Calculations on Ca2CdSnN (P4/mmm) with GGA-PBEsol yield a density of states within about 0.2 eV of the Fermi level of 0.536 states/eV per atom, a shear modulus (Hill average) of 35.78 GPa, a Young's modulus (Hill average) of 90.36 GPa, an elastic constant C11 of 118.6 GPa, an elastic constant C12 of 25.13 GPa and an elastic constant C13 of 48.88 GPa.

Calculations on CaIrSn (P4/nmm) with GGA-PBEsol yield a density of states within about 0.2 eV of the Fermi level of 0.487 states/eV per atom, a shear modulus (Hill average) of 36.68 GPa, a Young's modulus (Hill average) of 94.09 GPa, an elastic constant C11 of 147.0 GPa, an elastic constant C12 of 50.59 GPa and an elastic constant C13 of 39.00 GPa.